Simulation summary

With DFT-PBEsol, we obtain for the (11-20) surface of CoGeNb (space group P6$_3$mc) (8.0-Å-thick slab) a surface energy of 2.58 J/m².
With HISS, we obtain for the (100) surface of CoGeNi (space group Pmc2$_1$) (9.4-Å-thick slab) (remark: doubtful: it includes the strain energy of another functional's geometry) a surface energy of -0.92 J/m².
Calculations on the (010) surface of ordered Sr$_{0.2}$Ca$_{0.8}$O (space group C2/m) (6.8-Å-thick slab) with DFT (LDA) (remark: doubtful: it includes the strain energy of another functional's geometry) yield a surface energy of 1.71 J/m².
Calculations on the (110) surface of FeCoNi3 (space group I4mm) (6.9 Å film) with HISS (remark: doubtful: it includes the strain energy of another functional's geometry) yield a surface energy of 0.74 J/m².
With DFT-r2SCAN, we obtain for the (11-20) surface of Ni2AuSn4 (space group R-3m) (6.3 Å film) a surface energy of 0.89 J/m².
Calculations on the (100) surface of CaPZr (space group P4/nmm) (10.2-Å-thick slab) with DFT-r2SCAN yield a surface energy of 1.27 J/m².
With DFT-PBEsol, we obtain for the (110) surface of Pd$_3$V$_2$ (space group I4/mmm) (7.6-Å-thick slab) a surface energy of 2.38 J/m².
With DFT-PBEsol, we obtain for the (010) surface of AsGaIn$_2$P$_2$ (space group Cm) (6.1-Å-thick slab) a surface energy of 0.71 J/m².
With DFT-r2SCAN, we obtain for the (001) surface of Sc6Ag5Sn (space group Immm) (7.2 Å film) a surface energy of 1.28 J/m².
With DFT-PBEsol, we obtain for the (001) surface of C$_2$Fe$_5$ (space group C2/c) (4.9-Å-thick slab) a surface energy of 2.99 J/m².
Calculations on the (100) surface of CaRh2GaSi (space group I4mm) (6.2 Å film) with DFT-PBEsol yield a surface energy of 1.76 J/m².
With DFT-HSE06, we obtain for the (110) surface of Sn$_4$Sr (space group Cmcm) (9.1-Å-thick slab) (remark: doubtful: it includes the strain energy of another functional's geometry) a surface energy of 0.46 J/m².